DFT (r2SCAN) run on Nb2Pd3 [Immm], +3% uniaxial strain along [010] finished: lowest zone-center optical phonon frequency (negative if imaginary) = 78.52 cm-1
DFT-PBEsol run on LaCu2Al3 [P6/mmm] finished: lowest zone-center optical phonon frequency (negative if imaginary) = 112.4 cm-1
DFT-PBEsol run on ZnGa4P4S [R3m] finished: lowest zone-center optical phonon frequency (negative if imaginary) = 54.60 cm-1
PET-OMAD-S+D3(BJ) (machine-learned potential) run on Mg3STe2 [P-3m1] finished: lowest zone-center optical phonon frequency (negative if imaginary) = 76.15 cm-1
rev-vdW-DF2 run on Hf3Ni [P4/mmm] finished: lowest zone-center optical phonon frequency (negative if imaginary) = 82.70 cm-1
DFT (r2SCAN) run on Ti2SiC [P4/mmm] (remark: doubtful) finished: lowest zone-center optical phonon frequency (negative if imaginary) = -73.13 cm-1
PET-MAD-S 1.6 (machine-learned potential) run on SnGeSi3 [R3m] finished: lowest zone-center optical phonon frequency (negative if imaginary) = 46.62 cm-1, direction-averaged lattice contribution to the thermal conductivity at 300 K = 33.98 W/(m K), lattice contribution to the thermal conductivity normal to the c axis at 300 K = 41.02 W/(m K), lattice contribution to the c-axis thermal conductivity at 300 K = 19.88 W/(m K), isotropic average of the lattice thermal conductivity tensor at 300 K in the absence of isotopic disorder = 38.38 W/(m K)
DFT (r2SCAN) run on ScTi5W2Zn4 [I4/mmm] finished: lowest zone-center optical phonon frequency (negative if imaginary) = 81.92 cm-1